Calculated properties

HSE06-D3(BJ)//r2SCAN+rVV10 gives the reaction O-Zr(NMe2)3* + H2 → O-ZrH(NMe2)2* + HNMe2 (co-reactant's ligand exchange; following O-H* + Zr(NMe2)4 → O-Zr(NMe2)3* + HNMe2; the grafted Zr is bonded to one O and one OH of the surface) on α-cristobalite SiO2(101) with 4.9 single silanols per nm² (1.63 nm² cell) (remark: not checked against measurements; the starting surface has a lower form) an adsorption energy prior to reaction (negative values indicate binding) of -0.11 eV, a reaction energy with reactants and products at infinite separation of 1.12 eV, a reaction energy from separated reactants to separated products at the most favorable site found of 0.89 eV, a reaction energy from isolated reactants to adsorbed products (before desorption) of 0.20 eV and a desorption energy E_des of the gaseous product of 0.92 eV. HSE06-D3(BJ)//r2SCAN+rVV10 with a CCSD(T) cluster correction predicts that the etch step (*Ge)GeH2F + H(g) → *Ge• + GeH3F(g) (H• breaking the last Ge-Ge back bond) on Ge(111), with one H on each top Ge atom (1.25 nm² cell) (remark: not checked against measurements) has a pre-reaction adsorption energy, negative for a bound state of 0.00 eV, a ΔE (separated reactants → separated products) of -0.92 eV, a reaction energy from the separated reactants to the adsorbed products, before desorption of -1.17 eV and a desorption energy (E_des) of the gas-phase product of 0.26 eV.